First-principles data

Manganese substituting for titanium in anatase TiO₂ (most favourable atomic arrangement for each defect charge) was studied in DFT-HSE06 (remark: an unsure charge correction; the supercell may bias an open shell's anisotropy; a doubtful electronic state; not checked against measurements), where its change in formation energy at a hydrostatic volume change of +1.5% (charge -1, Fermi level at the valence band top) equals -33 meV, its change in formation energy at +2% biaxial strain in the (001) plane (charge -1, Fermi level at the valence band top) equals -264 meV and its change in formation energy at +1% strain under uniaxial stress along [100] (charge -1, Fermi level at the valence band top) equals -73 meV. The indium vacancy paired with nitrogen substituting for oxygen in InGaZnO₄ (space group P2/m) (ordered cations, ground-state configuration in each charge state) was studied in DFT-HSE06 (remark: the supercell may bias an open shell's anisotropy; a charge isn't stable at this strain; not checked against measurements), where its change in formation energy at a hydrostatic volume change of +1.5% (charge +1, Fermi level at the valence band top) equals -135 meV and its change in formation energy at -1% strain under uniaxial stress along [100] (charge +1, Fermi level at the valence band top) equals 23 meV.